We ran PBE0-D3(BJ) on the gas-phase reaction Sb(SiMe3)Cl2 → SbCl2 + SiMe3 and found that its Sb-Si distance to the leaving ligand in the reactant is 2.612 Å, its total Wiberg-Mayer bond order to the leaving ligand is 0.88, its relaxed force constant of the bond that breaks is 125 N/m, its Bader charge on the leaving ligand in the reactant is 0.28 e and its electronic dissociation energy to unrelaxed fragments is 251 kJ/mol.